Computed values

DFT-PBEsol run on Ni3Sn4 (C2/m), +3.6% shear strain between [010] and [100] finished: lowest optical phonon frequency at Γ (imaginary shown as negative) = 95.73 cm⁻¹
DFT-HSE06 run on aluminum niobate (Cmmm), -3% axial strain in the [100] direction finished: calculated minimum direct band gap = 3.181 eV, energy relative to the unstrained structure = 19.28 meV/atom, uniaxial stress (tension positive) = -20.15 GPa